Formula & System & Method & Remark & Result \\
\hline
W (110), bare & MoCl5 adsorbed on a full inhibitor layer of butanal (bound by butanal → C4H7O* + ½ H2; 4.0 per nm²), less one molecule per cell,, 1.48 nm² periodic slab model & transition-state theory on optB88-vdW//r²SCAN+rVV10 & not checked against measurements; the inhibitors move aside, over an unknown barrier; with estimated vibrations & Arrhenius activation energy for molecular desorption (400 °C) 3.89 eV; lg(k$_{des}$/s⁻¹), molecular desorption, T = 250 °C -18.8; lg(k$_{des}$/s⁻¹), molecular desorption, T = 400 °C -10.4; lg(k$_{des}$/s⁻¹), molecular desorption, T = 550 °C -5.1 \\
hydroxylated (0001) surface of hexagonal La$_2$O$_3$ with 10.0 OH groups per nm² & tricarbonyl(2,3-dimethylbutadiene)ruthenium adsorbed, 1.20 nm² periodic slab model & transition-state theory on HSE06-D3(BJ)//r²SCAN+rVV10 & not checked against measurements; the slab has a lower form; the surface has many forms, and lower ones may exist & Arrhenius activation energy for molecular desorption (250 °C) 0.92 eV; lg(k$_{des}$/s⁻¹), molecular desorption, T = 150 °C 7.0; lg(k$_{des}$/s⁻¹), molecular desorption, T = 250 °C 9.1; lg(k$_{des}$/s⁻¹), molecular desorption, T = 350 °C 10.5; lg(k$_{des}$/s⁻¹), molecular desorption, T = 450 °C 11.5 \\
bare TiN(100) & Mo(CO)6 adsorbed on a full inhibitor layer of N,N-dimethylaniline (bound by PhNMe2 → C8H10N* + ½ H2; 2.2 per nm²), less one molecule per cell,, 1.78 nm² cell & transition-state theory on optB88-vdW//r²SCAN+rVV10 & not checked against measurements; its electronic state is in doubt; with estimated vibrations & Arrhenius activation energy for molecular desorption (250 °C) 1.55 eV; lg(k$_{des}$/s⁻¹), molecular desorption, T = 150 °C 0.5; lg(k$_{des}$/s⁻¹), molecular desorption, T = 250 °C 4.0; lg(k$_{des}$/s⁻¹), molecular desorption, T = 350 °C 6.4 \\
Ru (0001), bare & tricarbonyl(trimethylenemethane)ruthenium adsorbed on a full inhibitor layer of butylamine (bound by BuNH2 → C4H10N* + ½ H2; 2.5 per nm²), 1.57 nm² periodic slab model & transition-state theory on optB88-vdW//r²SCAN+rVV10 & not checked against measurements; it binds more strongly between the inhibitors; with estimated vibrations & Arrhenius activation energy for molecular desorption (250 °C) 0.69 eV; lg(k$_{des}$/s⁻¹), molecular desorption, T = 150 °C 9.3; lg(k$_{des}$/s⁻¹), molecular desorption, T = 250 °C 10.9; lg(k$_{des}$/s⁻¹), molecular desorption, T = 350 °C 11.9 \\